one-shot HSE06 on r²SCAN+rVV10 orbitals and geometries run on a free-standing (-111) film of 6 cation layers cut from monoclinic (P21/c) ZrO2, with 2 H2O taken up on each face, doped with 1 La for Zr and 1 interstitial H per 44 Å² cell, dopants in the middle layers (remark: not checked against measurements) finished: energy to dissolve hexagonal La₂O₃ along with H₂O in the host and precipitate monoclinic ZrO₂ = 0.968 eV per La